First-principles data

| compound | case | functional | largest ∠C–Fe–S [°] |
|---|---|---|---|
| gaseous Fe(CO)4(SMe2)⁺ | doublet, cation of: tetracarbonyl(dimethyl sulfide)iron | ωB97X-D3(BJ) | 161 |